With r2SCAN with spin–orbit coupling, we obtain for BaSr2O3 (P-3m1) a valence split off energy of 0.16 eV, a valence spin splitting of 0.00 meV, a valence spin splitting coefficient α of 0.00 eV Å, a conduction spin splitting of 0.00 meV and a conduction spin splitting coefficient α of 0.00 eV Å. With r2SCAN with spin–orbit coupling, we obtain for CaY₂Se₄ (No. 10) a valence split off energy of 0.40 eV, a valence spin splitting of 0.00 meV, a valence spin splitting coefficient α of 0.00 eV Å, a conduction spin splitting of 0.00 meV and a conduction spin splitting coefficient α of 0.00 eV Å. With r2SCAN with spin–orbit coupling, we obtain for MgCdSe₂ (No. 156) a valence split off energy of 0.34 eV, a valence spin splitting of 0.00 meV, a conduction spin splitting of 0.00 meV and a conduction spin splitting coefficient α of 0.09 eV Å. Calculations on CuInGeSe₄ (No. 82) with r2SCAN with spin–orbit coupling yield a valence split off energy of 0.18 eV, a valence spin splitting of 0.00 meV, a valence spin splitting coefficient α of 0.07 eV Å and a conduction spin splitting of 0.00 meV. Calculations on Cu₂CdSiTeSe₃ (No. 8) with r2SCAN with spin–orbit coupling yield a valence split off energy of 0.20 eV, a valence spin splitting of 0.00 meV, a valence spin splitting coefficient α of 0.24 eV Å, a conduction spin splitting of 0.00 meV and a conduction spin splitting coefficient α of 0.32 eV Å. With r2SCAN with spin–orbit coupling, we obtain for AgZn₂AlTe₄ (No. 121) a valence split off energy of 0.72 eV, a valence spin splitting of 3 meV, a valence spin splitting coefficient α of 0.18 eV Å and a conduction spin splitting of 0.00 meV. Calculations on Fr₂KTaTe₄ (No. 121) with r2SCAN with spin–orbit coupling yield a valence split off energy of 0.40 eV, a valence spin splitting of 0.00 meV, a conduction spin splitting of 2 meV and a conduction spin splitting coefficient α of 0.09 eV Å. With r2SCAN with spin–orbit coupling, we obtain for Cu2In2TeS3 (C2) a valence split off energy of 0.079 eV, a valence spin splitting of 2 meV, a valence spin splitting coefficient α of 0.20 eV Å, a conduction spin splitting of 13 meV and a conduction spin splitting coefficient α of 0.84 eV Å. With r2SCAN with spin–orbit coupling, we obtain for vacancy-ordered double perovskite K2PdCl6 (Fm-3m) a valence split off energy of 0.068 eV, a valence spin splitting of 0.00 meV, a valence spin splitting coefficient α of 0.00 eV Å, a conduction spin splitting of 0.00 meV and a conduction spin splitting coefficient α of 0.00 eV Å. Calculations on Be₂GeSiAs₄ (No. 82) with r2SCAN with spin–orbit coupling yield a valence split off energy of 0.30 eV, a valence spin splitting of 0.00 meV, a conduction spin splitting of 0.00 meV and a conduction spin splitting coefficient α of 0.07 eV Å. Calculations on wurtzite BeS (No. 186) with r2SCAN with spin–orbit coupling yield a valence split off energy of 0.095 eV, a valence spin splitting of 0.00 meV and a conduction spin splitting of 0.00 meV. With r2SCAN with spin–orbit coupling, we obtain for cubic SrTiO₃ (No. 221) a valence split off energy of 0.018 eV, a valence spin splitting of 0.00 meV, a valence spin splitting coefficient α of 0.00 eV Å, a conduction split off energy of 0.029 eV and a conduction spin splitting of 0.00 meV. Calculations on Li3Sc3GeS8 (R-3m) with r2SCAN with spin–orbit coupling yield a valence split off energy of 0.099 eV, a valence spin splitting of 0.00 meV, a valence spin splitting coefficient α of 0.00 eV Å, a conduction spin splitting of 0.00 meV and a conduction spin splitting coefficient α of 0.00 eV Å. Calculations on Rb2NaGaF6 (Fm-3m) with r2SCAN with spin–orbit coupling yield a valence split off energy of 0.032 eV, a valence spin splitting of 0.00 meV, a valence spin splitting coefficient α of 0.00 eV Å, a conduction spin splitting of 0.00 meV and a conduction spin splitting coefficient α of 0.00 eV Å. With r2SCAN with spin–orbit coupling, we obtain for AgCu₂PSe₄ (No. 121) a valence split off energy of 0.13 eV, a valence spin splitting of 17 meV, a valence spin splitting coefficient α of 0.37 eV Å and a conduction spin splitting of 0.00 meV. With r2SCAN with spin–orbit coupling, we obtain for Al₂AsP (No. 122) a valence split off energy of 0.18 eV, a valence spin splitting of 0.00 meV and a conduction spin splitting of 0.00 meV. Calculations on Zn2Ge2AsP3 (C2) with r2SCAN with spin–orbit coupling yield a valence split off energy of 0.13 eV, a valence spin splitting of 3 meV, a valence spin splitting coefficient α of 0.23 eV Å, a conduction spin splitting of 1 meV and a conduction spin splitting coefficient α of 0.15 eV Å. With r2SCAN with spin–orbit coupling, we obtain for Nowotny–Juza LiZnAs a valence split off energy of 0.28 eV, a valence spin splitting of 0.00 meV and a conduction spin splitting of 0.00 meV. Calculations on Cd2SnSiAs4 (I-4) with r2SCAN with spin–orbit coupling yield a valence split off energy of 0.30 eV, a valence spin splitting of 2 meV, a valence spin splitting coefficient α of 0.22 eV Å and a conduction spin splitting of 0.00 meV. Calculations on Na₂CdSe₂ (No. 156) with r2SCAN with spin–orbit coupling yield a valence split off energy of 0.34 eV, a valence spin splitting of 0.00 meV, a conduction spin splitting of 0.00 meV and a conduction spin splitting coefficient α of 0.07 eV Å. Calculations on ZnGaAlSe₄ (No. 82) with r2SCAN with spin–orbit coupling yield a valence split off energy of 0.37 eV, a valence spin splitting of 0.00 meV, a valence spin splitting coefficient α of 0.13 eV Å and a conduction spin splitting of 0.00 meV. With r2SCAN with spin–orbit coupling, we obtain for Sr6Se5S (C2/m) a valence split off energy of 0.36 eV, a valence spin splitting of 0.00 meV, a valence spin splitting coefficient α of 0.00 eV Å, a conduction spin splitting of 0.00 meV and a conduction spin splitting coefficient α of 0.00 eV Å. With r2SCAN with spin–orbit coupling, we obtain for Li₂Mg₃GeSi (No. 160) a valence split off energy of 0.070 eV, a valence spin splitting of 0.00 meV and a conduction spin splitting of 0.00 meV. Calculations on NaCu₃ZrTe₄ (No. 215) with r2SCAN with spin–orbit coupling yield a valence split off energy of 0.19 eV, a valence spin splitting of 0.00 meV, a conduction spin splitting of 0.00 meV and a conduction spin splitting coefficient α of 0.08 eV Å. With r2SCAN with spin–orbit coupling, we obtain for Ag2SO4 (Fd-3m) a valence split off energy of 0.084 eV, a valence spin splitting of 0.00 meV, a valence spin splitting coefficient α of 0.00 eV Å, a conduction spin splitting of 0.00 meV and a conduction spin splitting coefficient α of 0.00 eV Å. Calculations on Rb₃TaTeSe₃ (No. 160) with r2SCAN with spin–orbit coupling yield a valence split off energy of 0.26 eV, a valence spin splitting of 0.00 meV, a conduction spin splitting of 0.00 meV and a conduction spin splitting coefficient α of 0.08 eV Å. Calculations on Zn2Sn2As3P (C2) with r2SCAN with spin–orbit coupling yield a valence split off energy of 0.25 eV, a valence spin splitting of 9 meV, a valence spin splitting coefficient α of 0.78 eV Å, a conduction spin splitting of 2 meV and a conduction spin splitting coefficient α of 0.40 eV Å. Calculations on Mg8Sn3Ge (Pm-3m) with r2SCAN with spin–orbit coupling yield a valence split off energy of 0.42 eV, a valence spin splitting of 0.00 meV, a valence spin splitting coefficient α of 0.00 eV Å, a conduction spin splitting of 0.00 meV and a conduction spin splitting coefficient α of 0.00 eV Å. With r2SCAN with spin–orbit coupling, we obtain for SrMgSe2 (R-3m) a valence split off energy of 0.40 eV, a valence spin splitting of 0.00 meV, a valence spin splitting coefficient α of 0.00 eV Å, a conduction spin splitting of 0.00 meV and a conduction spin splitting coefficient α of 0.00 eV Å. With r2SCAN with spin–orbit coupling, we obtain for half-Heusler ScPdSb a valence split off energy of 0.21 eV, a valence spin splitting of 0.00 meV, a conduction spin splitting of 4 meV and a conduction spin splitting coefficient α of 0.17 eV Å. With r2SCAN with spin–orbit coupling, we obtain for chalcopyrite ZnSnAs₂ (No. 122) a valence split off energy of 0.31 eV, a valence spin splitting of 0.00 meV, a conduction spin splitting of 0.00 meV and a conduction spin splitting coefficient α of 0.18 eV Å. With r2SCAN with spin–orbit coupling, we obtain for Rb₂BiPaO₆ (No. 225) a valence split off energy of 0.018 eV, a valence spin splitting of 0.00 meV, a valence spin splitting coefficient α of 0.00 eV Å, a conduction spin splitting of 0.00 meV and a conduction spin splitting coefficient α of 0.00 eV Å.